First-principles data

Formula & System & Theory & Remark & Result \\
\hline
N2H4 + Cl → NH2NH + HCl reaction with all species adsorbed on Ru(0001) & - & optB88-vdW//rev-vdW-DF2 & not checked against measurements & reaction energy at infinite separation of the adsorbed species 1.24 eV \\
CH3C(CH)N* → CH3CN* + CH* on Mo(110) & - & optB88-vdW//rev-vdW-DF2 & not checked against measurements & reaction energy at infinite separation of the adsorbed species -0.59 eV \\
amorphous SiO2 with 4.1 OH/nm² & reaction O-[C4H12NSi]* + Hf(OiPr)4 → O-Hf(OiPr)3* + [C4H12NSi]OiPr (Hf(OiPr)4 = tetraisopropoxohafnium) at a full inhibitor layer of bis(dimethylamino)dimethylsilane (bound by SiMe2(NMe2)2 + H* → SiC4H12N* + C2H7N; 2.1 per nm²), less one molecule per cell,, cell footprint 1.45 nm² & rev-vdW-DF2//r²SCAN+rVV10 & not checked against measurements; one patch of a glass that a learned potential made; the reference layer relaxed to a lower form; the slab has a lower form & reaction energy from the separated reactants to the adsorbed products -0.78 eV; overall reaction energy, separated reactants to separated products 0.07 eV \\